Calculated properties

| Crystal | Space group | System | Theory | Remark | Result |
|---|---|---|---|---|---|
| BaPb3Cu4Te8 | I4mm | - | r²SCAN | - | energy of formation -0.41 eV/atom |
| Ni2ZrGe2 | I4/mmm | (100) surface, 7.6 Å film | BEEF-vdW | - | work function 4.65 eV |
| MgB2 | - | (10-11) film, about 11 Å thick, with Sc for the outermost Mg | MS1 | - | work function 3.60 eV |
| ilmenite LiNbO3 | - | vanadium replacing Nb, substituted fraction x = 1/8 | GGA-PBEsol | - | substitution energy 1.21 eV |
| Ta2Co2Al | P4/mbm | Ga replacing Al, substituted fraction x = 1/6 | r²SCAN | - | lattice constant a 6.815 Å; lattice constant c 3.064 Å; mean distance from the doped site to its 14 nearest neighbours 2.896 Å; change in volume per atom -0.078 % |
| TiSi2C3(010) | Imm2 | film thickness 9.6 Å | HSE06 | - | computed band gap 0.97 eV |
| A15 Ti3Pt | - | vanadium replacing Ti, substituted fraction x = 1/24 | r²SCAN | - | lattice constant a 5.012 Å; mean distance from the doped site to its 14 nearest neighbours 2.893 Å; change in volume per atom -0.622 % |
| Cu2NiSnO4 | P2/m | - | PBE0 | - | computed widest gap near the Fermi level 2.748 eV; computed gap between filled and empty levels 2.748 eV; largest spin moment on one atom 1.715 μB |
| Ti15RhAl8C8 | P3m1 | - | LDA | - | density of states within about 0.4 eV of the Fermi level 0.488 states/eV per atom |
| WMo3SSe7 | Pm | Sb replacing Mo (site 1 of 3), substituted fraction x = 1/12 | HSE06 | doubtful: the moment doesn't fit the electron count, so bands are partly filled on this k-mesh | computed widest gap near the Fermi level 0.295 eV; computed gap between filled and empty levels 0.000 eV; net spin moment of the cell 0.502 μB; largest spin moment on one atom 0.211 μB |
| Ru2CuAl6(100) | C2/m | film thickness 8.4 Å | MACE-MPA-0 (machine-learned potential) | - | surface energy 1.38 J/m2 |
| La2PoH4 | R-3m | neutral La self-interstitial, 49-atom simulation cell, with respect to the elemental phases | r2SCAN+rVV10 | - | defect formation energy 4.16 eV |